Simulation summary

According to DFT (r2SCAN), LaRh2Al2 [I4/mmm] has a resistivity times mean free path along worst axis of 79.1 ×10⁻¹⁶ Ω m².
At the r2SCAN+rVV10 level, Y6MoSb2 [P-62m] shows a resistivity times mean free path along worst axis of 40.4 ×10⁻¹⁶ Ω m² and a spin polarisation of current of -16 %.
At the DFT (r2SCAN) level, MnRuAl2 [P4/mmm] shows a resistivity times mean free path along worst axis of 32.4 ×10⁻¹⁶ Ω m².
According to DFT (r2SCAN), Ni$_{3}$Rh$_{3}$Ga [R$\bar{3}$, #148] has a resistivity times mean free path along worst axis of 16.1 ×10⁻¹⁶ Ω m² and a spin polarisation of current of 40 %.
At the DFT (r2SCAN) level, Y$_{4}$Ir$_{2}$Ag [R$\bar{3}$m, #166] shows a resistivity times mean free path along worst axis of 15.2 ×10⁻¹⁶ Ω m².
At the DFT (r2SCAN) level, CaIrAs [I41md] shows a resistivity times mean free path along worst axis of 43.2 ×10⁻¹⁶ Ω m².
At the DFT (r2SCAN) level, CaNi$_{4}$Ga [Cmmm, #65] shows a resistivity times mean free path along worst axis of 15.0 ×10⁻¹⁶ Ω m².
According to DFT (r2SCAN), BaGa$_{4}$Ge$_{3}$ [P4/mmm, #123] has a resistivity times mean free path along worst axis of 67.1 ×10⁻¹⁶ Ω m².
At the DFT (r2SCAN) level, ZrMnAs [I4/mmm, #139] shows a resistivity times mean free path along worst axis of 28.1 ×10⁻¹⁶ Ω m².
According to DFT (r2SCAN), V2Ni3Pt [Pmm2] has a resistivity times mean free path along worst axis of 48.2 ×10⁻¹⁶ Ω m².
According to DFT (r2SCAN), Sc3Au [Immm] has a resistivity times mean free path along worst axis of 25.0 ×10⁻¹⁶ Ω m².
According to DFT (r2SCAN), Co$_{5}$Si$_{2}$B [I4/mcm, #140] has a resistivity times mean free path along worst axis of 30.6 ×10⁻¹⁶ Ω m² and a spin polarisation of current of 20 %.
At the r2SCAN+rVV10 level, Ba$_{7}$In$_{2}$SbN$_{2}$ [Cmmm, #65] shows a resistivity times mean free path along worst axis of 479 ×10⁻¹⁶ Ω m² and a spin polarisation of current of -70 %.
According to DFT (r2SCAN), La2Fe2B2C [C2/m] has a resistivity times mean free path along worst axis of 76.8 ×10⁻¹⁶ Ω m².
At the DFT (r2SCAN) level, Y$_{4}$GaSe$_{2}$S [P2/m, #10] shows a resistivity times mean free path along worst axis of 25.5 ×10⁻¹⁶ Ω m².
At the DFT (r2SCAN) level, La2PdZn4Ga3 [P-4m2] shows a resistivity times mean free path along worst axis of 19.7 ×10⁻¹⁶ Ω m².
At the DFT (r2SCAN) level, Y$_{2}$NbMnSi$_{2}$ [P$\bar{4}$m2, #115] shows a resistivity times mean free path along worst axis of 30.7 ×10⁻¹⁶ Ω m² and a spin polarisation of current of 22 %.
At the DFT (r2SCAN) level, LaHfN2 [R-3m] shows a resistivity times mean free path along worst axis of 17.7 ×10⁻¹⁶ Ω m².
According to DFT (r2SCAN), ScMg5 [P4/mmm] has a resistivity times mean free path along worst axis of 16.1 ×10⁻¹⁶ Ω m² and a spin polarisation of current of -7 %.
At the DFT (r2SCAN) level, Ir$_{8}$Pd [I4/mmm, #139] shows a resistivity times mean free path along worst axis of 6.15 ×10⁻¹⁶ Ω m².
According to DFT (r2SCAN), Ti$_{2}$NbC [R$\bar{3}$m, #166] has a resistivity times mean free path along worst axis of 10.8 ×10⁻¹⁶ Ω m².
At the DFT (r2SCAN) level, CaYCu$_{4}$ [Immm, #71] shows a resistivity times mean free path along worst axis of 15.2 ×10⁻¹⁶ Ω m².
According to DFT (r2SCAN), Ba2Pt3 [Cmce] has a resistivity times mean free path along worst axis of 79.0 ×10⁻¹⁶ Ω m².
According to DFT (r2SCAN), Sc$_{3}$CoZn [Fmmm, #69] has a resistivity times mean free path along worst axis of 43.7 ×10⁻¹⁶ Ω m².